First-principles data

We ran GW (G0W0 from PBEsol) on LaTl5S4 (C2/m, monoclinic) and found that its calculated smallest valence-to-conduction band gap at the same k-point is 2.080 eV.

We ran HSE06 hybrid DFT on a film with its surfaces parallel to the (100) planes of Na3H2I (ca. 9 Å thick, in the ordered crystal's own setting) and found that its calculated smallest valence-to-conduction band gap at the same k-point is 4.429 eV.